{"compound": "half-Heusler MgAuSn", "method": "r²SCAN", "remark": "not checked against measurements", "contribution of open sheets to the total Fermi surface area [%]": 94, "closed hole pockets, proportion of FS area [%]": 6}
{"compound": "L12 NbRu₃", "space_group": "Pm3̄m", "method": "r²SCAN", "remark": "not checked against measurements", "contribution of open sheets to the total Fermi surface area [%]": 42, "closed hole pockets, proportion of FS area [%]": 53, "closed electron pocket share of the Fermi surface area [%]": 6}